Q: What does r2SCAN give for MnPd15Sb4 (P4/mmm)?
A: The (ρλ)_max (worst transport axis) is 40.5 ×10⁻¹⁶ Ω m² and the degree of transport spin polarisation is 2 %.